DFT results

We ran GGA-PBEsol on hexagonal cadmium(II) telluride (biaxial ε∥ = +0.75%, (112̄0) plane) (remark: doubtful) and found that its static dielectric constant κ is 11.8. In the lab, unstrained CdTe (F-43m) shows a static permittivity of 10.6 (297 K, from infrared measurement).
When Al4PAs3 in Amm2 is calculated with GGA-PBEsol (remark: doubtful), the static dielectric constant κ is 11.3.
We ran GGA-PBEsol on LaCaNaBr₆ in P3 and found that its static dielectric constant κ is 11.5.
When Sr2Ca2Mg2As3P in Cm is calculated with r²SCAN, the static dielectric constant κ is 15.5.
When LaGe₂NbO₈ in I4̄m2 is calculated with GGA-PBEsol, the static dielectric constant κ is 19.9.
When YBS3 in C2/m is calculated with r²SCAN, the static dielectric constant κ is 13.8.
We ran r²SCAN on Cd₂Ba₂O₂SeTe in P3m1 (cell parameters taken from Ba₂Zn₂O₂SeTe) and found that its static dielectric constant κ is 9.9.
When AlAuYLi in F4̄3m is calculated with GGA-PBEsol (remark: doubtful), the static dielectric constant κ is 26.9.
When Zn₃Se₂Te in Imm2 is calculated with r²SCAN, the static dielectric constant κ is 10.0.
We ran r²SCAN on MgCd3SeS3 in R3m and found that its static dielectric constant κ is 8.4.
When Li₂KCs₃P₂ in Pm ([001], [010] shear strain component = +3.38%) is calculated with r²SCAN+D4, the static dielectric constant κ is 14.2.
We ran GGA-PBEsol on Y₃LaCa₃O₉ in R3 and found that its static dielectric constant κ is 18.2.
When CdBa₂TeO₆ in R3̄ (biaxial ε∥ = +2.4%, (0001) plane) is calculated with r²SCAN+D3(BJ)-ATM, the static dielectric constant κ is 17.5.
When La2SSeH2 in P-3m1 is calculated with GGA-PBEsol, the static dielectric constant κ is 14.6.
We ran r²SCAN on Rb2BaThTe4 in P2/m and found that its static dielectric constant κ is 11.4.
We ran GGA-PBEsol on Sc₄Si₃GeO₁₄ in Pm and found that its static dielectric constant κ is 14.2.
When ZrBi₂SrO₆ in R3̄ (cell parameters taken from CaBi₂ZrO₆) is calculated with r²SCAN, the static dielectric constant κ is 42.3.
We ran GGA-PBEsol on Sr₂OIBr in Ima2 (biaxial ε∥ = +1.5%, (100) plane) and found that its static dielectric constant κ is 11.7.
We ran GGA-PBEsol on PbFCl-type LaSeF in P4/nmm (remark: doubtful) and found that its static dielectric constant κ is 17.9.
When chalcopyrite BeGeN₂ is calculated with GGA-PBEsol, the static dielectric constant κ is 9.5.
We ran GGA-PBEsol on Zn₂Cd₂SSe₃ in P3m1 (remark: doubtful) and found that its static dielectric constant κ is 10.3.
We ran r²SCAN on TiO2-II in Pbcn and found that its static dielectric constant κ is 64.6. In the lab, TiO2 (tetragonal) shows a static permittivity of 100 (at 1 MHz).
When RhLiRbCsBr₆ in P3m1 is calculated with GGA-PBEsol, the static dielectric constant κ is 8.3.
We ran GGA-PBEsol on ScYCO in P6₃mc (cell parameters taken from YAlCO) and found that its static dielectric constant κ is 17.2.